DFT results

vdW-DF-cx predicts that the (10-10) facet of Hf3C2N [No. 164] (film thickness 8.4 Å) has a theoretical E_g of 0.00 eV.

DFT (LDA) gives the (11-20) surface of delta-Pd2Al3 [P-3m1] (4.2 Å film) a theoretical E_g of 0.00 eV.

r2SCAN+D3(BJ)-ATM predicts that the (100) facet of Ra2TeF2 [No. 139] (film thickness 8.9 Å) has a theoretical E_g of 0.69 eV.

GLLB-SC predicts that a two-dimensional (2D) nanosheet of HfZr3Se8 [No. 166] (1L nanosheet) has a theoretical E_g of 1.27 eV.